First-principles data

We ran DFT (PBEsol) on tetragonal AgSrSBr in No. 129 and found that its electron band mass is 0.33 m0.
When cubic Al2CoO4 in No. 227 is calculated with DFT-LDA (remark: doubtful), the electron band mass is 2.20 m0.
We ran DFT (PBEsol) on monoclinic HfSi3O8 in No. 10 and found that its electron band mass is 0.76 m0.
When hexagonal YCl3 in No. 176 (under 3 GPa pressure) is calculated with vdW-DF-C09, the electron band mass is 1.01 m0.